Computed values

- ZrSn2S2Se4 (No. 12), 2D sheet, 1 layer: SevenNet-l3i5+D3(BJ) (machine-learned potential) E_form -0.65 eV per atom
- ordered MoSe0.5Te1.5 (No. 6): rVV10 E_form -0.26 eV per atom
- Ta12Ir3Rh (No. 202): OFR2 (remark: doubtful: it includes the strain energy of another functional's geometry) E_form -0.45 eV per atom
- Ti3Zn3N (Fd-3m): optB88-vdW (remark: doubtful: it includes the strain energy of another functional's geometry) E_form -0.77 eV per atom